DFT results

Task: estimate the r²SCAN result for LiPd3Si2 (P21/m, monoclinic).
Answer: compression modulus 129 GPa

Q: What does r²SCAN give for the (001) facet of BaSr7Ta16O48 (Cm, monoclinic)?
A: The specific surface energy is 1.29 J/m².